Computed values

Task: estimate the r²SCAN result for YMo5ReSe8 (P1, #1).
Answer: crystallographic density D_x 7.25 g/cm3 and cohesive energy 4.83 eV per atom

Task: estimate the r2SCAN+rVV10 result for Cs2Au (R3m).
Answer: enthalpy of formation -0.14 eV per atom

Task: estimate the HSEsol result for GdGa15As16 (I-43m, #217).
Answer: enthalpy of formation -0.45 eV per atom

Task: estimate the the study of doping limits (r2SCAN, against HSE06's band edges) result for Li2Mg5Ga4Te12 (P1).
Answer: n-type doping limit below the CBM 1.08 eV, lowest Fermi level attainable by p-type doping, referenced to the VBM 0.94 eV and doping limit (lesser of n-type and p-type) 0.94 eV

Task: estimate the r²SCAN result for the (011) face of AgSO4 (Pnma, #62) (on: cation).
Answer: E_ads (H2O, metal/metalloid ion site) -0.68 eV, E_ads (NH3, metal/metalloid ion site) -1.24 eV and ΔΔE_ads(H2O − NH3) at a metal/metalloid ion site 0.55 eV

Q: What does vdW-DF-cx give for InAsS3 (Cmc21)?
A: The mean atomic volume is 21.5 Å³/atom.

Q: What does the study of doping limits (r2SCAN+rVV10, against HSE06's band edges) give for C3HB2N2 (P-3m1)?
A: The lowest Fermi level attainable by p-type doping, referenced to the VBM is -1.53 eV.

Task: estimate the r²SCAN result for Sr4Cu(PO4)3 (I-42d, #122).
Answer: modulus of rigidity (G) 43 GPa and Young's modulus 107 GPa

Task: estimate the r²SCAN result for the (02-21) face of ordered K1.75Na0.25Sn2O3 (R3, #146) (remark: perhaps lowered by a distortion).
Answer: surface energy σ 0.56 J/m²

Q: What does HSE give for Sr3Sn2Se5 (C2/m, #12)?
A: The calculated E_g is 2.17 eV.

Q: What does r²SCAN give for Y4N2Te3 (Pnma, #62)?
A: The calculated E_g is 1.53 eV.

Q: What does r2SCAN, against HSE06's band edges give for a Ni-on-Cu substitution (Ni_Cu) in RbLiCuAlSnS5 (P2221, #17)?
A: The donor level below the CBM is 1.55 eV, the acceptor ionization energy ΔE_A from the valence band edge is 2.25 eV, the deepest defect energy level (above the VBM or below the CBM, whichever is closer) is 0.85 eV, the acceptor-related emission peak energy is 1.26 eV and the defect capture barrier E_b (classical) is 1.35 eV.

Q: What does r²SCAN give for Hf3In2B4 (C2/m, #12)?
A: The crystallographic density D_x is 10.64 g/cm3, the decomposition energy (negative if stable) is 66 meV atom⁻¹, the cohesive energy is 6.14 eV per atom and the D(E_F) is 0.29 per eV per atom.

Task: estimate the r2SCAN+rVV10 result for Nb3AlSi2Sb3 (Pmmn, #59).
Answer: mean atomic volume 18.5 Å³/atom

Task: estimate the r²SCAN result for Ir4Sn5 (P-4c2, #116).
Answer: crystallographic density D_x 12.57 g/cm3, decomposition energy (negative if stable) 49 meV atom⁻¹, cohesive energy 5.20 eV per atom and D(E_F) 0.05 per eV per atom

Task: estimate the r²SCAN result for MgGe(BO3)2 (R-3, #148).
Answer: enthalpy of formation -2.48 eV per atom